With r2SCAN+rVV10, we obtain for a two-dimensional structure of FeNiSe4 (C2/m, no. 12) (1-layer slab) a formation energy from the elements of -0.2 eV per atom.
Calculations on a La3In2Ga2(010) slab (C2/m, no. 12) (6.2 Å slab) with HSE12 yield a theoretical energy gap of 0.0 eV.
Calculations on the (010) surface of Mg2CdS3 (Fdd2) (18.1 Å film) with HLE17 yield an electron affinity of 4.2 eV.
With HSE06, we obtain for K2NaI3 (Immm, no. 71) a volume per atom of 42 Å³ per atom.
With HSE03, we obtain for a NbRh(010) slab (P21/m, no. 11) (13.6 Å slab) an electron work function of 4.5 eV.
With HSE06, we obtain for a Ti4C2AsP(11-20) slab (P-6m2, no. 187) (4.7 Å slab) (remark: doubtful: it includes the strain energy of another functional's geometry) a surface energy γ of 2.3 J/m^2.
Calculations on a neutral C interstitial in Hf4SiN3 (P63/mmc) (48-atom cell) with PBEsol yield a DOS within ~0.4 eV of EF of 0.307 states/eV per atom.
With r²SCAN, we obtain for CoPTe (Pbca, no. 61) a formation energy from the elements of -0.3 eV per atom.
With PBEsol, we obtain for Si_O (site 1 of 2) in trirutile Ta2VO6 (1 of 24 replaced) (remark: not the ground state; doubtful: the moment doesn't fit the electron count, so bands are partly filled on this k-mesh) a theoretical E_gap (HOMO-LUMO) of 0.000 eV.
Calculations on Cs3PtH5 (P4/mbm, no. 127) with DD-r2SCANH yield a theoretical width of the largest electronic gap close to EF of 4.200 eV and a theoretical E_gap (HOMO-LUMO) of 4.200 eV.
With r²SCAN, we obtain for a PtPdNi2(11-20) slab (R-3m, no. 166) (6.6 Å slab) a surface energy γ of 2.0 J/m^2.
Calculations on Pb_Al (13-fold site) in beta-Mn3Al9Si (1 of 18 replaced) with vdW-DF2 (remark: doubtful: the moment doesn't fit the electron count, so bands are partly filled on this k-mesh) yield a net μ_spin per cell of 6.539 μ_B and a maximum atom-resolved spin moment of 1.369 μ_B.